tetragonal (P42/nmc) ZrO2 co-doped with 6.25 at.% Al and 6.25 at.% Ta (cation basis), Zr28Al2Ta2O64 SQS supercell, one configuration, matched to the polar phase's (001) plane at +2% biaxial strain, own lowest-energy orientation
functional: r2SCAN
remark: the same calculation in r2SCAN+rVV10 missed its lab check; the tetragonal cell is distorted, and is tetragonal only on average
E_rel (reference: monoclinic film): 62.3 meV per formula unit

tetragonal (P42/nmc) Hf0.5Zr0.5O2 co-doped with 6.25 at.% Al and 6.25 at.% Ta (cation basis), Hf14Zr14Al2Ta2O64 SQS supercell, one configuration, matched to the polar phase's (001) plane at +2% biaxial strain, own lowest-energy orientation
functional: r2SCAN+rVV10
remark: this method missed its lab check; the tetragonal cell is distorted, and is tetragonal only on average
E_rel (reference: monoclinic film): 71.0 meV per formula unit